DFT results

TiFePtNi (space group P4mm), on the lattice of MnFePtNi | DFT-r2SCAN | magnetic moment 0.69 μB/atom
CrB-type VB (space group Cmcm), uniaxial [100] strain of -2.25%, laterally clamped | LAK | theoretical band gap 0.00 eV [measured: unstrained VB (Cmcm): band gap 0 eV (metallic, no gap)]
IrCoAl2 (space group P4/mmm), +1% biaxial strain in the (001) plane | DFT-PBEsol | density of states within about 0.2 eV of the Fermi level 0.324 states/eV per atom | mean Fermi velocity 3.867 10⁵ m/s | spin polarisation near the Fermi level 12.92 % | largest spin moment on one atom 0.271 μB | energy relative to the unstrained cell 2.878 meV/atom | mean in-plane stress, positive in tension 3.829 GPa
As4Se5 (space group P21/m) | GW (G0W0 from r²SCAN) | theoretical smallest direct gap 2.509 eV
γ-CsPbI3, -0.75% (001) biaxial strain | DFT-HSE06 | longest distance from Cs to its first shell of neighbours 4.381 Å
PdS6Br2 (space group P-1), uniaxial strain ε = -0.5% along [001] | DFT (LDA) | hole mass (harmonic mean over directions) 1.313 m_e
Ti4MnPd3 (space group P4/mmm) | HISS | theoretical band gap 0.00 eV
Ni3Cu2Al (space group C2/m) | DFT-HSE06 (remark: doubtful: the k-mesh, or the interpolation on it, may be too coarse) | density of states within about 0.2 eV of the Fermi level 0.222 states/eV per atom
Ni2Ge (space group P-62m) | r²SCAN-L (remark: doubtful: it includes the strain energy of another functional's geometry) | formation energy -0.24 eV/atom [measured: Ni2Ge (Pnma): formation enthalpy -110.1 kJ/mol]
YAgSe2 (space group C2/m) | TASK | hole mass (harmonic mean over directions) 0.711 m_e
Ni2Co3RuSi4 (space group Fmm2) | DFT-PBEsol | density of states within about 0.4 eV of the Fermi level 0.681 states/eV per atom | energy relative to the P2/m order 4.073 meV/atom
Mo2WRu4Co (space group C2/m), at 2.5 GPa | OFR2 | density of states within about 0.2 eV of the Fermi level 0.867 states/eV per atom
AlNbRu4Co2 (space group Pmm2) | DFT-PBEsol | volume 13.1 Å³/atom
Pb3Zn4S7 (space group Cm) | WC | theoretical smallest direct gap 1.259 eV
FeCoNi3 (space group R3m), external pressure of 8 GPa | DFT-r2SCAN | change in volume -3.470 %
NaSnCl3 (space group Cm) | DFT-PBEsol | bulk modulus 15 GPa